DFT-HSE06 run on extra O atom at an interstitial site near the amorphous HfO2/amorphous SiO2 interface, located 1.3 Å inside the amorphous HfO2 layer from interface 1, coordinated by 3 Hf at charge +1 and by 1 Hf + 1 Si at charge -2 (remark: one site in one model; a metastable level; includes a wider rearrangement of the stack; not converged with the cell's size; its depth differs with its charge; this method missed its lab check; includes rebonding) finished: Franck–Condon (vertical) transition level from charge -1 to -2, above E_v of a-HfO2 = 2.90 eV, relaxation energy after the vertical transition from charge -1 to -2 = 1.87 eV, configuration-coordinate difference ΔQ between the -1 and -2 charge states = 11.8 amu^½ Å